Calculated properties

formula & space group & system & functional & result \\
\hline
BaHBrCl & Pm & +1% biaxial strain in the (001) plane, other dimensions held & WC & calculated energy gap 5.17 eV \\
Pb4Se2STe & Cm & -1% uniaxial strain along [001] & HSE06 & mean atomic volume 29.8 Å³ per atom \\
ZrWN & Imma & - & HSE06 & calculated energy gap 0.00 eV \\
NaAg$_3$HfSe$_4$ & P$\bar{4}$3m & - & LDA & mean atomic volume 25.5 Å³ per atom \\